Simulation summary

Q: What does harmonic transition-state theory on r2SCAN+rVV10//rev-vdW-DF2 give for the reaction Ir(C2H4)2(acac)* → Ir(C2H4)(acac)* + C2H4* on Ir(211) precovered with 2.2 B per nm² (1.82 nm² cell, acac: acetylacetonate) (remark: the same calculation in rev-vdW-DF2 missed its lab check on clean surfaces' barriers; DFT didn't follow the whole path; may be too fast, as any rise to the separated fragments isn't counted)?
A: The log10 γ at 300 °C, γ = reaction probability per gas-surface collision is 0.0.

Task: estimate the harmonic transition-state theory on r2SCAN+rVV10//rev-vdW-DF2 result for HCHO* → HCO* + H* on Ru(0001) at a DMPD precoverage of 1.3 nm⁻² (1.59 nm² cell, dmpd: 2,4-dimethylpentadienyl) (remark: the same calculation in rev-vdW-DF2 missed its lab check on clean surfaces' barriers; any barrier to entering the layer is left out).
Answer: log10 of the reactive sticking coefficient at 300 °C, neglecting site blocking by the layer 0.0

Q: What does harmonic transition-state theory on r2SCAN+rVV10//rev-vdW-DF2 give for HCHO* → CH2* + O* on Rh(111) already carrying 3.0 × 10¹⁴ PF3/cm² (1.01 nm² surface supercell) (remark: the same calculation in rev-vdW-DF2 missed its lab check on clean surfaces' barriers; any barrier to entering the layer is left out; the slab's lower magnetic state isn't used)?
A: The log10 of the reactive sticking coefficient at 300 °C, neglecting site blocking by the layer is -1.5.

Q: What does harmonic transition-state theory on rev-vdW-DF2 give for the reaction Ti(N(CH3)2)2Cl2* → Ti(CH3NCH2)(N(CH3)2)Cl2* + H* on Al-terminated Al3Ti(110) precovered with 7.1 CH3 per nm² (1.4 nm² surface supercell) (remark: this method missed its lab check on clean surfaces' barriers; the layer has a lower arrangement that the search missed; the program warned about an electronic state; the search may have missed a lower arrangement of the layer; the layer is metastable; may be too fast, as any rise to the separated fragments isn't counted)?
A: The log10 of the reactive sticking coefficient at 300 °C, neglecting site blocking by the layer is -17.3.

Q: What does harmonic transition-state theory on RPBE//rev-vdW-DF2 give for the reaction TiCl4* → TiCl3* + Cl* on Al-terminated γ-TiAl(110) precovered with 6.6 C2H5 per nm² (1.37 nm² surface supercell) (remark: the saddle has no imaginary mode on a rigid slab; the surface itself rearranges; the layer rearranges into a higher form than its reference, and a lower one may exist; may include a further rebuilding of the surface; may be too fast, as any rise to the separated fragments isn't counted)?
A: The log10 of the reactive sticking coefficient at 300 °C, neglecting site blocking by the layer is -26.5.

Task: estimate the harmonic transition-state theory on RPBE//rev-vdW-DF2 result for the reaction Si2Cl6* → 2 SiCl3* on Co/Si-terminated CoSi(100) precovered with 0.6 iPr-dad per nm² (1.56 nm² cell, iPr-dad: 1,4-diisopropyl-1,4-diazabutadiene) (remark: the saddle is mainly another motion than the bond's breaking; may be too fast, as any rise to the separated fragments isn't counted; further bonds break past the saddle).
Answer: log10 of the reactive sticking coefficient at 300 °C, neglecting site blocking by the layer -11.6

Task: estimate the harmonic transition-state theory on r2SCAN+rVV10//rev-vdW-DF2 result for MoF5(ads) → MoF4(ads) + F(ads) on Mo(110) at a F precoverage of 10.7 nm⁻² (1.12 nm² surface supercell) (remark: the same calculation in rev-vdW-DF2 missed its lab check on clean surfaces' barriers; the layer has a lower arrangement that the search missed; the layer rearranges into a higher form than its reference, and a lower one may exist; may be too fast, as any rise to the separated fragments isn't counted).
Answer: log10 of the reactive sticking coefficient at 300 °C, neglecting site blocking by the layer 0.0

Task: estimate the harmonic transition-state theory on optB88-vdW//rev-vdW-DF2 result for the reaction Ti(CH3)2Cp2* → Ti(CH2)(CH3)Cp2* + H* on Si-terminated C54-TiSi2(111) precovered with 13.2 H per nm² (1.82 nm² surface supercell) (remark: the same calculation in rev-vdW-DF2 missed its lab check on clean surfaces' barriers; the layer has a lower arrangement that the search missed; the barrier may be too high, as the path starts above the reactants' lowest state; the surface itself rearranges; counts from the reactant's rearranged layer; the top may be too high, as its layer is in a higher form than the reactant's; the search may have missed a lower arrangement of the layer; may include a further rebuilding of the surface; only an estimate, as no saddle converged; may be too fast, as any rise to the separated fragments isn't counted).
Answer: log10 of the reactive sticking coefficient at 300 °C, neglecting site blocking by the layer -16.0